Simulation summary

| Formula | Symmetry | System | Functional | Remark | Surface energy [J/m²] | measured |
|---|---|---|---|---|---|---|
| tetragonal IrPd(110) surface | P4/mmm, No. 123 | 9.7 Å thick | PBE | - | 2.12 | - |
| Co2GaAs | P21 | (001) surface, 9.4 Å film | PET-OMAD-S (machine-learned potential) | - | 1.33 | - |
| tetragonal RhPt(110) surface | P4/mmm, No. 123 | 5.8 Å thick | PBE | doubtful: it includes the strain energy of another functional's geometry | 2.09 | - |
| orthorhombic Fe2PtNi(110) surface | Pmmm, No. 47 | 6.4 Å thick | PBE | doubtful: it includes the strain energy of another functional's geometry | 1.86 | - |
| cubic NbC(001) surface | - | 13.4 Å thick | r²SCAN | doubtful: it includes the strain energy of another functional's geometry | 1.49 | NbC (Fm-3m): mean surface energy 2.35 J/m² |
| In4P2AsSb | Cm | (010) surface, 8.7 Å film | r²SCAN | doubtful: it includes the strain energy of another functional's geometry | 0.55 | - |
| CuPt-ordered In0.5Ga0.5As(11-20) surface | R3m, No. 160 | 6.2 Å thick | PET-OMat-S+D3(BJ) (machine-learned potential) | - | 0.71 | - |
| orthorhombic CsHClF(010) surface | Ima2, No. 46 | 10.3 Å thick | PBEsol | - | 0.12 | - |